| formula | symmetry | method | Néel temperature [K] | mean-field ordering temperature [K] | θ_CW [K] | spin wave (SW) bandwidth W_SW [meV] | maximum spin-wave velocity [km/s] | velocity of the slowest spin waves [km/s] |
|---|---|---|---|---|---|---|---|---|
| SrAg(CO3)2 | No. 15 | r2SCAN | 75 | 133 | -164 | 77 | 36 | 21 |